First-principles data

Q: What does ωB97X-D3(BJ) give for the gas-phase reaction Al(CH3CH(CH3)O)(CH3)2 + Si(OH)3(Si(OH)3) → Al(CH3CH(CH3)O)(Si(OH)3)(CH3) + Si(OH)3(CH3) (second reactant: a molecular model of an oxygen vacancy, which is an Si-Si bond; surface modeled: silica)?
A: The newly formed Al–Si bond distance in product 1 is 2.43 angstrom, the Mayer bond index for the Al-Si bond formed in the first product is 0.91, the Hirshfeld stockholder charge on the first product's aluminum atom is 0.52 e, the r(Si–C) for the bond formed in the second product is 1.85 angstrom, the BO_Mayer(Si–C) of the new bond in product 2 is 1.15 and the partial atomic charge of silicon in the second product (Hirshfeld method) is 0.52 e.